DFT results

HfGe4SiN8 in C2/m; PET-OMat-S (machine-learned potential) (remark: without LO-TO splitting); ω_max(Γ) 824 1/cm
GaS, sheet, +1.5% uniaxial strain in its plane, at right angles to a shortest lattice vector; GGA-PBE; computed band gap 2.20 eV